With r2SCAN, we obtain for the (20-1) surface of Ba2MgB2S6 [C2/m] (ending in S over B) a height of occupied surface states above the valence-band maximum (VBM) of 0.33 eV and a scalar surface stress ½ Tr f (positive if tensile) of 0.6 N/m.
With HSE06, we obtain for BaS₂Sn(010) surface [P2₁/c] (outermost layer BaS, subsurface Sn, from the bulk band edges) a conduction band minimum below the vacuum level of 1.70 eV.